AgBiNpS4 (space group Imma) | r²SCAN+rVV10 | field gradient Vzz (Ag) -0.39 ×10²¹ V/m² | field gradient's asymmetry (Ag) 0.60 | field gradient Vzz (Bi) -7.18 ×10²¹ V/m² | field gradient's asymmetry (Bi) 0.86 | quadrupole coupling size (Bi) 73.2 MHz | highest NQR line (Bi) 11.4 MHz
C30H28S2 (space group P-1) | r²SCAN+rVV10 | field gradient Vzz (S) 18.1 ×10²¹ V/m² | field gradient's asymmetry (S) 0.82 | quadrupole coupling size (S) 30.3 MHz | highest NQR line (S) 16.8 MHz